Computed values

Compound, Space group, Case, Functional, Remark, Density of states within about 0.2 eV of the Fermi energy [states/eV per atom]
Y3Si2I, P-3m1, "(11-20) surface, 6.2 Å film", DFT (PBE), -, 0.921
MoNi, P4/mmm, "(101) surface, 10.7 Å thick film", DFT (PBEsol), -, 1.000
RuNiAl4, R-3m, -, DFT-LDA, -, 0.544
Hf2CSi, Pmn21, "(100) surface, 4.8 Å film", r2SCAN+rVV10+SOC, -, 0.716
GeTe3S, Cm, "two-dimensional structure, 1 monolayer", rev-vdW-DF2, -, 0.299
TaW2, P-3m1, "(10-10) surface, 7.9 Å thick film", DFT (PBEsol), -, 0.994
Co3Al4, C2/m, "(001) surface, 13.5 Å thick film", DFT (PBE), -, 0.988
Sc2Al, -, "film, in (10-10) orientation,, thickness of about 13 Å, with substitution of the outermost Sc by Mg", DFT (PBE), -, 1.033
CaAg, Cmcm, "(001) surface, 9.4 Å thick film", DFT (PBE), -, 0.584
FeB-type hafnium monosilicide, -, "(100) surface, 10.3 Å thick film", DFT (PBEsol), -, 0.546
silicon, -, "film, in (001) orientation,, thickness of about 10 Å, with substitution of the outermost Si by In", optB88-vdW, doubtful, 0.413
Ta5VC6, C2/m, "(100) surface, 6.6 Å thick film", DFT-LDA, -, 0.437